| compound | symmetry | case | method | remark | result |
|---|---|---|---|---|---|
| ordered Hf0.5Zr0.5N | #123 | - | PW91 | - | N(E) within ~0.2 eV of EF 0.309 states/eV per atom; average Fermi velocity 10.07 10⁵ m/s |
| RbGaCuP2 | P-4m2 | - | r²SCAN+SOC | doubtful | N(E) within ~0.2 eV of EF 0.209 states/eV per atom |
| B2 CoGa | - | -1.6% [111] uniaxial strain | PBE | - | N(E) within ~0.2 eV of EF 0.617 states/eV per atom; average Fermi velocity 2.541 10⁵ m/s; E_strain 2.871 meV/atom; uniaxial normal stress (compression negative) -4.743 GPa |
| O4TiV | #65 | biaxially strained by +1% in the (010) plane | PBE | - | N(E) within ~0.2 eV of EF 0.499 states/eV per atom; spin polarisation of the electronic states near the Fermi level 99.95 %; highest spin moment of any atom 1.081 μ_B |